Calculated properties

crystal	symmetry	method	V/N [Å³ per atom]
Cs2BaZn2Se4	C2/m, monoclinic	mBEEF	35